Simulation summary

DFT (r2SCAN) gives RuAcSbO (space group P4/nmm) a shortest Ac–O bond length of 2.49 angstrom and a shortest Ru–Sb bond length of 2.58 angstrom. r²SCAN+rVV10 gives ZrP2Se (space group Pm) a P–P nearest-neighbor distance of 2.23 angstrom, a shortest Zr–P bond length of 2.66 angstrom and a shortest Zr–Se bond length of 2.74 angstrom. DFT (r2SCAN) predicts that Mg2Rb2TeO6 (space group C2/m) has a shortest Te–O bond length of 1.95 angstrom, a shortest Mg–O bond length of 2.11 angstrom and a shortest Rb–O bond length of 2.80 angstrom. DFT (r2SCAN) predicts that CrNa2RbH6 (space group Pnnm) has a shortest Cr–H bond length of 1.70 angstrom, a shortest Na–H bond length of 2.27 angstrom and a shortest Rb–H bond length of 2.58 angstrom.